Simulation summary

Within DFT-r2SCAN, In$_2$YLa$_9$ [P4/mmm] is found to have a total magnetic moment per atom of 0.00 μB/atom.
Within DFT-r2SCAN, NiCaNa [P$\bar{3}$m1] is found to have a total magnetic moment per atom of 0.06 μB/atom.
Mn$_5$S$_6$ [C2/m] was studied in DFT-r2SCAN, where its total magnetic moment per atom equals 0.00 μB/atom.
Within r2SCAN+U, TaCrO$_4$ [I4$_1$md] is found to have a total magnetic moment per atom of 0.00 μB/atom.